DFT results

Within r2SCAN+rVV10 on rev-vdW-DF2 geometries, an ordered monolayer of the aminosilane C22H49NSi (O-H* + R-SiMe2(NMe2) → O-SiMe2R* + HNMe2, R = octadecyl) on 4H-SiC(0001), with one OH on each top Si atom (areal density 2.04 nm⁻², 1-molecule supercell) (remark: not checked against measurements; on the hexagonally stacked one of this polytype's two terraces) is found to have a grafting energy per molecule from the vapour onto the ungrafted surface (favourable when negative) of -1.61 eV. Within r²SCAN, an O atom (bonded to 3 In; 3.15 Å from the defect) at an O vacancy holding two H (charge 0; as two H on metals; the missing O was bonded to 4 In; nearest metals In at 1.8 Å, In at 2.4 Å, In at 2.5 Å, In at 3.1 Å and In at 3.7 Å) in am-In<sub>2</sub>O<sub>3</sub> (remark: not checked against measurements; a learned potential made the glass; with the core hole its sign may differ) is found to have an initial-state O 1s core-level shift (CLS) from the mean O binding energy in the defect-free film of -0.31 eV and an O 1s binding energy shift in the initial-state approximation, relative to the same atom without the defect of -0.09 eV. An O atom (bonded to 2 In and 1 Ga; to 3 In and 1 Ga without the defect; 1.67 Å from the defect) at an O vacancy (charge +2; the missing O was bonded to 3 In; nearest metals In at 1.9 Å, In at 2.3 Å, In at 2.4 Å, In at 3.1 Å and Ga at 3.2 Å) in amorphous indium gallium oxide with an atomic In:Ga ratio of 1:1 was studied in HSE06 on r2SCAN geometries (remark: such values missed their lab check; a learned potential made the glass; the sign means little, as η is near 1), where its C_Q (e²qQ/h) of ¹⁷O equals 4.87 MHz. Within a mean-field microkinetic model on RPBE//rev-vdW-DF2 (worse than guessing on published processes), thermal ALD Ir on Ir(111) (precursor Ir(EtCp)(CO)2, reactant gas CH<sub>3</sub>CH(CH<sub>3</sub>)OH) (doses: 10 Pa for 2 s then 100 Pa for 10 s, with 5 s purges) (remark: this model missed its lab check; the precursor already loosens a ligand as it lands; the model has no sink for the precursor's carbon, so any that stays limits growth; no growth of Ir; that may be false, as this functional puts deposition too far uphill) is found to have a net Ir deposition per ALD cycle at 100 °C of 0.00 atoms/nm². Within optB88-vdW//rev-vdW-DF2, an atomic C adsorbate on the Si-terminated HfSi(210) slab (bulk lattice parameters b < c < a) (remark: the same calculation in rev-vdW-DF2 missed its lab check; the surface itself rearranges) is found to have a formation energy referenced to gas-phase CH<sub>4</sub> and H<sub>2</sub> of 2.22 eV. HCl attack on a GeF<sub>3</sub>-OSiH<sub>3</sub> cluster representing oxidized SiGe with Ge–O bond rupture in aqueous medium (extra explicit H2O: 3, etchant: 1 mol/L, preassociated, mechanism: associative, path: alternative to lowest found) was studied in PBE0-D3(BJ)/SMD//B3LYP-D4 (remark: this method missed its lab check; rough, as a constrained structure stands in for a saddle), where its largest free energy barrier at 25 °C measured from the reactants or any preceding minimum equals 36.5 kJ/mol. The reaction Si-H* + Hf(NMe2)4 → Si-Hf(NMe2)3* + HNMe2 (Hf(NMe2)4 = tetrakis(dimethylamido)hafnium) at a full inhibitor layer of butylphosphonic acid (bound by BuPO3H2 + H* → PC4H10O3* + H2; 5.1 per nm²), less one molecule per cell, on 2×1-reconstructed Si(100) with both atoms of each dimer terminated by one H apiece (cell footprint 1.18 nm², gas pressure set to 10 Pa) was studied in transition-state theory on optB88-vdW//r2SCAN+rVV10 (remark: not checked against measurements; a structure isn't fully relaxed; a surface atom is drawn up, over an unknown barrier; from a constrained structure, not a true saddle; its electronic state is in doubt; other bonds change too; with estimated vibrations), where its common logarithm of the forward reaction rate coefficient (per second, from the adsorbed state) at 250 °C equals -55.7. A Si atom (bonded to 4 O at 1.63 to 1.67 Å; 2.3 Å from the defect's centre; 3.5 Å into the amorphous SiO2 from the electrode's outer plane) at interstitial H (2.3 Å into the amorphous SiO2 from the electrode's outer plane) in a stack of MIM capacitor with TiN(001) electrodes, amorphous HfO<sub>2</sub> and amorphous SiO<sub>2</sub> dielectrics and 1.7 added O per nm² was studied in LAK ΔSCF on r2SCAN geometries (remark: atoms' shifts narrowly missed their lab check; one small model of the interface; the frozen core made Si's shifts 12% too large in test molecules), where its XPS binding-energy shift of Si 2p from the same atom's defect-free value equals 0.93 eV. Within optB88-vdW//rev-vdW-DF2, CH<sub>3</sub>C(O)NCH* + O* → CH<sub>3</sub>C(O)NC* + OH* on Cu(111) (remark: the same calculation in rev-vdW-DF2 missed its lab check) is found to have an E<sub>a</sub> relative to separately adsorbed reactants of 0.71 eV. Mo<sub>2</sub>OsB<sub>2</sub> [Pnnm, #58] (r2SCAN-relaxed structure, c < a < b) was studied in LAK, where its specific Sharvin conductance, (111) plane equals 0.692 ×10¹⁵ S/m². Within HSE06, N on O's site in amorphous In-Ga-Zn oxide (In:Ga:Zn = 2:1:3) (at an O site originally bonded to Zn at 1.85 Å, Zn at 2.10 Å, In at 2.15 Å) (remark: a learned potential made the glass; not checked against measurements, and a related check on crystals missed; one site in one model) is found to have a reaction energy for filling the oxygen vacancy with ½N<sub>2</sub> (charge state 0 → -1, Fermi level at the CBM, negative if favorable) of 1.34 eV and a reaction energy for filling the oxygen vacancy with ½N<sub>2</sub> (charge state +2 → -1, Fermi level at the CBM, negative if favorable) of 1.49 eV. the protonolysis reaction MoCl<sub>4</sub>(g) + HI(g) → MoCl<sub>3</sub>I(g) + HCl(g) was studied in r2SCAN-D4//ωB97X-D3(BJ) (remark: the same calculation in ωB97M-V missed its lab check on transition metals' reaction enthalpies), where its enthalpy change from reactants to products at 298 K equals -6.8 kJ/mol. Within r2SCAN+rVV10, the reaction Hf(MeCp)2Me(OMe) → Hf(MeCp)2(OMe)* + Me* (Hf(MeCp)2Me(OMe) = methoxo(methyl)bis(methylcyclopentadienyl)hafnium) at a full inhibitor layer of trimethoxy(propyl)silane (bound by Si(nPr)(OMe)3 → SiC6H15O3* + ½ H2; 1.9 per nm²) on clean Ru(0001) (1.57 nm² supercell) (remark: an unconfirmed saddle) is found to have a QTAIM charge of the reacting Ru atom at the transition state of 0.06 e, a QTAIM charge of the reacting Hf atom at the transition state of 2.16 e and a QTAIM charge of the reacting C atom at the transition state of -0.40 e. The recoil ejection of Si from the surface of rearranged amorphous Si<sub>3</sub>N<sub>4</sub> with NH<sub>2</sub> and NH groups (outward normal impulse on the silicon atom, bound to the surface via 4 nitrogen neighbors and recessed 3.29 Å from the highest atom, recoil energy 19.35 eV, one trajectory in a 1.16 nm² cell at 0 K) was studied in r2SCAN molecular dynamics (remark: a learned potential made the glass), where its potential energy change at 46.57 fs equals 13.56 eV, its potential energy change at 58.57 fs equals 14.80 eV, its potential energy change at 73.53 fs equals 15.27 eV and its potential energy change at 89.9 fs equals 15.41 eV. The [1-11] step on the (110) surface of WSi<sub>2</sub> (C11b structure, unreconstructed, one layer high, from the vicinal (3 2 -1) surface with terraces 9.8 Å wide, lowest-energy edge termination in PBEsol at midway chemical potentials, whose least coordinated atom is Si with 5 neighbours, stoichiometric) was studied in PBEsol (remark: the same calculation in r2SCAN+rVV10 missed its lab check), where its energy to form one repeat length of step edge equals 438 meV and its step energy per unit length equals 97.0 meV/Å. Within PBEsol ΔSCF on r2SCAN+rVV10 geometries, an F atom (bonded to Zr of the surface) of reacted hexafluorobutadiene (split into C4F4 (on O and Zr) and 2 × F (on Zr)) on clean monoclinic ZrO<sub>2</sub>(-111) surface (adsorbed at a surface density of 0.75 × 10¹⁴ per cm²) (remark: its lab check passed, but had no case like this; other products may be lower) is found to have an E<sub>B</sub>(F 1s) (adsorbate-free surface E<sub>vac</sub> = 0, calibrated to one experimental line) of 688.85 eV. a vacuum-separated HfO<sub>2</sub> (110) slab containing 4 cation planes and constructed from the tetragonal structure (space group P42/nmc) (hkl in the 3.6 × 3.6 × 5.2 Å cell setting, 2 H<sub>2</sub>O/26 Å² adsorbed on each face) was studied in one-shot HSE06 on r2SCAN+rVV10 orbitals and geometries (remark: not checked against measurements; sensitive to the arrangement of H; the k-mesh can miss a band edge), where its VBM depth below the mean vacuum level of the two faces equals 6.63 eV, its average electron affinity (EA) of the top and bottom surfaces equals 0.63 eV and its calculated bandgap (counting any surface states) equals 6.0 eV. Within ωB97X-D3(BJ), the saddle point for the gas-phase SiH<sub>2</sub>Cl<sub>2</sub> + HN(CH<sub>3</sub>)<sub>2</sub> → SiH<sub>2</sub>ClN(CH<sub>3</sub>)<sub>2</sub> + HCl protonolysis reaction (on the singlet surface) is found to have a r_Si–Cl (breaking bond) of 3.31 Å, a Mayer bond order (MBO) of the Si–Cl bond being broken of 0.11, a r_H–N (breaking bond) of 1.24 Å, a Mayer bond order (MBO) of the H–N bond being broken of 0.45, a bond-forming Si···N distance of 1.78 Å and a MBO of the forming Si–N bond of 0.93. Within PBEsol on r2SCAN+rVV10 geometries, rutile TiO<sub>2</sub> with 2 Ti replaced by Lu and 1 oxygen vacancy in a supercell of 16 formula units (stress-free P1 cell, most stable atomic arrangement found, axes from the ideal rutile unit cell (a ≤ b)) (remark: not checked against measurements; the rutile cell can't hold a distortion that may lower it) is found to have an average BEC of O along a of -2.82 e, a mean Born effective charge Z*<sub>bb</sub> of O of -2.81 e and a Born effective charge along c averaged over all O ions of -3.37 e. A Cl atom (in Cl3Mo; bonded to Mo, and to Al of the surface; one of 3 alike) of the adsorbed product of the step MoCl4* → MoCl3* + Cl* (earlier: MoCl5 dissociates at its bond to Cl) on clean Al(111) (adsorbed at a surface density of 0.91 × 10¹⁴ per cm²) was studied in PBEsol ΔSCF on r2SCAN+rVV10 geometries (remark: not checked against measurements; the product may have lower forms), where its Cl 2p3/2 binding energy shift relative to Cl bonded to H in gas-phase HCl (work function of the adsorbate-free surface added) equals -4.48 eV. the gas-phase electron-impact dissociative ionization e + PtOCl → PtCl⁺ + O + 2e was studied in ωB97M-V//ωB97X-D3(BJ) (remark: not checked against measurements; unsure, as CCSD(T) disagrees; a ground state's spin is unsure; spin-contaminated), where its 0 K thermochemical threshold energy equals 13.17 eV. Within rev-vdW-DF2, the band of the Si-O stretch of OH bonded to Si (mixed with the motion of the slab's own bonds; the lower in wavenumber of 2 such; 2 modes per cell) at the reacting site before the step O-H* + O-HfCl3* → (O)2HfCl2* + HCl (earlier: HfCl4 binds at O-H and loses Cl as HCl) on a-SiO<sub>2</sub> terminated by OH at an areal density of 4.1 nm⁻² (cell area 1.5 nm²) (remark: such values missed their lab check in r2SCAN+rVV10; one small patch, and a learned potential made the glass) is found to have a harmonic vibrational frequency (intensity-weighted average) of 947 cm⁻¹. Within ωB97M(2)//PBE0-D3(BJ), the gas-phase reaction Hf(NMe2)3(OSiH3) → Hf(NMe2)2(OSiH3) + NMe2 (remark: not checked against measurements) is found to have a ΔH<sub>diss</sub>(298 K) of the bond of 397.3 kJ/mol. Within HSE06, ReAl12 [Im-3] (r2SCAN structure) is found to have a resistivity–mean free path product, constant-λ approximation of 24.6 ×10⁻¹⁶ Ω m². Within PBE0-D3(BJ)//ωB97M-V, the gas-phase reaction SeH(CF3) → Se + CHF3 (remark: not checked against measurements; the products need a change of spin) is found to have a one-step activation enthalpy at 298 K of 258.7 kJ/mol. a Cu adatom on bare InP(110) was studied in r2SCAN+rVV10 (remark: this method missed its lab check on barriers; a lower route may have been missed), where its lowest hopping diffusion barrier equals 0.415 eV. Within LAK on r2SCAN geometries, an In atom (neighbours O at 2.10, 2.11, 2.12, 2.14 and 2.17 Å; nearest metal Ga at 3.13 Å; 4.79 Å from the defect) at an O vacancy (charge +1; the missing O was bonded to 2 Ga and 2 Zn; nearest metals Ga at 1.7 Å, Zn at 2.1 Å, Zn at 2.3 Å, Ga at 2.6 Å and Zn at 3.5 Å) in reduced-density amorphous InGaZnO<sub>4</sub> (ρ = 5.24 g cm⁻³) (remark: a learned potential made the glass; the structure isn't a minimum in HSE06; this form is never the stable one in HSE06) is found to have a spin-up minus spin-down s-electron count in the atomic PAW sphere of 0.005 electrons, a p-projected spin density integrated over the atomic PAW sphere of 0.003 electrons and a d-projected spin population within the atomic PAW sphere of 0.001 electrons. A surface O atom (bonded to Ti and 4 Sr; 1.6 Å below the surface's top heavy atom; one of 4 alike) of hydroxylated tetragonal SrTiO3(001), SrO-ended, with 3.3 OH that bridge two Sr and 3.3 lattice OH per nm² was studied in PBEsol ΔSCF on r2SCAN+rVV10 geometries (remark: its lab check passed, but had no case like this; the real surface's full reconstruction is left out; the surface is metastable, as it has a lower form), where its vacuum-referenced O 1s core-level binding energy calibrated against one experimental peak equals 532.44 eV and its oxygen 1s core-electron binding energy shift (ΔCEBE) from the same level in the substrate equals -0.27 eV. Within r2SCAN + spin-orbit coupling, Bi<sub>9</sub>I<sub>2</sub> [P2<sub>1</sub>/m, #11] (crystal structure from r2SCAN, cell edges b, a, c in order of increasing length) (remark: without dispersion, so weakly bound layers or chains may lie too far apart) is found to have a mean Fermi velocity v<sub>F</sub> of 4.60 ×10⁵ m/s. Within ωB97M-V/C-PCM//B3LYP-D4 with no outer waters and a literature proton hydration energy, the protolysis of C<sub>7</sub>H<sub>5</sub>O<sub>3</sub>⁻ in water (C<sub>7</sub>H<sub>5</sub>O<sub>3</sub>⁻ ⇌ C<sub>7</sub>H<sub>4</sub>O<sub>3</sub>²⁻ + H⁺) (ligand, in any protonation state: salicylate) (remark: the same calculation in ωB97M-V/SMD missed its lab check) is found to have an acid ionization constant (pK_a) at 25 °C of 24.8. Within LC-ωPBE-D3(BJ)/SMD//B3LYP-D4, the reaction of OH⁻(aq) with the low-k SiOCH model cluster SiF<sub>3</sub>-CH<sub>3</sub> that cleaves the Si–C bond (no further explicit waters, etchant at 1 mol/L, associative path) (remark: this method missed its lab check; with so few waters the separated reactants lie too high, so the etchant seems too reactive) is found to have a free energy of the pre-reaction complex with respect to the isolated reactants at 25 °C of 20.2 kJ/mol, an activation free energy from the separated reactants to the first transition state (Si–O bond formation) at 25 °C of 29.3 kJ/mol, a G(adduct intermediate) − G(separated reactants) at 25 °C of -100.1 kJ/mol, a Gibbs energy at 25 °C of the second transition state, where the Si–C bond is cleaved and hydrogen is transferred, referenced to infinitely separated reactants of 56.6 kJ/mol and a relative Gibbs energy of the post-reaction complex (25 °C, separated reactants as zero) of -154.5 kJ/mol. Within PW6B95-D3(BJ)//ωB97X-D3(BJ), the gas-phase oxidative-addition pathway from MoBr<sub>4</sub> + H<sub>2</sub> to MoH<sub>2</sub>Br<sub>4</sub> (remark: the same calculation in ωB97M-V missed its lab check on transition metals' reaction enthalpies) is found to have an enthalpy change from reactants to products at 298 K of 142.2 kJ/mol.